Formula	Symmetry	Case	Functional	Remark	Result
Mn2SiSe4	Pnma	at 600 K	r2SCAN	-	lattice thermal conductivity along the a axis 0.77 W m⁻¹ K⁻¹; LTC along the b-axis 0.95 W m⁻¹ K⁻¹; lattice thermal conductivity κl in the c direction 1.4 W m⁻¹ K⁻¹
Ag2InGaSe4	I-4	-	r2SCAN and r2SCAN+rVV10	-	optical dielectric constant 8.01; ionic dielectric constant ε_ion 2.84; refractive index n 2.83; birefringence 0.005; sub-bandgap reflectance 0.228; electronic polarisability 34.8 Å³ per formula unit
CaFe₄(PO₄)₄	P1, triclinic	-	r2SCAN+U and HSE06	-	static k value 6.4
strontium ruthenium hydride (Sr₂RuH₆)	Fm3̄m, cubic	hole carriers	HSE06+SOC	The holes are so heavy that they may hop rather than move in bands, which the calculation assumes	absolute Seebeck coefficient S(T = 900 K) at doping level N = 1e+18 cm⁻³ 977 μV/K; absolute Seebeck coefficient S(T = 900 K) at doping level N = 1e+19 cm⁻³ 779 μV/K; absolute Seebeck coefficient S(T = 900 K) at doping level N = 1e+20 cm⁻³ 581 μV/K; absolute Seebeck coefficient S(T = 900 K) at doping level N = 1e+21 cm⁻³ 385 μV/K
vanadium selenide (VSe)	P6₃/mmc, hexagonal	at 300 K	r2SCAN	-	cubic force at classical thermal amplitudes (% of harmonic) 18; percentage of the inverse lifetime of heat-carrying phonons due to four-phonon collisions 10; coherence contribution to lattice thermal conductivity in percent 1
Sr2Fe3O3S2	Pbam	-	r2SCAN	-	calculated lowest direct bandgap 0.81 eV
Ca₃Se₂S	Immm, orthorhombic	-	r2SCAN+rVV10	-	NN Ca–S separation 2.86 Å; NN Ca–Se separation 2.92 Å
Tl₂TiTeO₆	R3, rhombohedral	-	r2SCAN+rVV10	-	NN Te–O separation 1.93 Å; NN Ti–O separation 1.97 Å; NN Tl–O separation 2.53 Å